Calculated properties

AuGeOSc₄ (space group Cmcm, no. 63) by DFT (r2SCAN) -> V/N 18 A^3/atom
AuS₂Y (space group C2/c, no. 15) by r²SCAN+rVV10 -> V/N 24 A^3/atom
Na4Sc3CrO8 (space group R-3m) by r²SCAN+U -> V/N 11 A^3/atom
Li₂NiO₄Rh (space group P2/m, no. 10) by r²SCAN+U -> V/N 9 A^3/atom
Er₅In₄Pd₂ (space group Pbam, no. 55) by DFT (r2SCAN) -> V/N 24 A^3/atom
Cl₄RbRe (space group Cmcm, no. 63) by r²SCAN+rVV10 -> V/N 26 A^3/atom
Ge₄MnNi₁₅ (space group P4/mmm, no. 123) by DFT (r2SCAN) -> V/N 11 A^3/atom
BiCaF₆Li (space group P3̄1c, no. 163) by DFT (r2SCAN) -> V/N 14 A^3/atom
BaCaRh2In4 (space group Amm2) by DFT (r2SCAN) -> V/N 24 A^3/atom
NH4Gd(C2O4)2·H2O (space group P2/c) by r²SCAN+rVV10 -> V/N 10 A^3/atom
Na2AcAlH8 (space group P2/m) by DFT (r2SCAN) -> V/N 12 A^3/atom
Co2NiIrGa4 (space group R-3m) by DFT (r2SCAN) -> V/N 13 A^3/atom